Simulation summary

the reaction CH3C(CH2)CH3* → CH3C(CH)CH3* + H* on Ru(0001) by RPBE//rev-vdW-DF2 → transition-state energy relative to the adsorbed reactant 0.28 eV, apparent activation barrier, referenced to the gas-phase reactant 0.13 eV
the reaction Mo((CH3)3CN)2(N(CH3)2)2* → Mo((CH3)3CN)2(N(CH3)2)* + N(CH3)2* on Mo(110) precovered with 9.1 O per nm², 1.75 nm² cell by rev-vdW-DF2 (remark: this method missed its lab check on clean surfaces' barriers; the layer rearranges into a higher form than its reference, and a lower one may exist; the saddle has no imaginary mode on a rigid slab) → transition-state energy relative to the adsorbed reactant 0.28 eV